Simulation summary

When a shorted capacitor of polar (Pca21) Hf0.5Zr0.5O2 (001) between RuAl(110) electrodes (8 cation planes thick, ordered alloy, CsCl-type RuAl strained to fit the film, abrupt single-domain model, polarization counted from cubic fluorite, with 1/2 O added for each outermost cation at its top interface, polarized toward the top interface, at the interface that the polarization points away from) is calculated with r2SCAN+rVV10 (remark: not checked against measurements), the areal density of Zr(film)–Al(electrode) contacts is 2.5 per nm², the shortest Zr(film)–Al(electrode) distance is 2.95 Å, the average Zr(film)–Al(electrode) bond length is 2.98 Å, the areal density of Hf(film)–Al(electrode) contacts is 5.0 per nm², the shortest Hf(film)–Al(electrode) distance is 3.07 Å and the average Hf(film)–Al(electrode) bond length is 3.23 Å.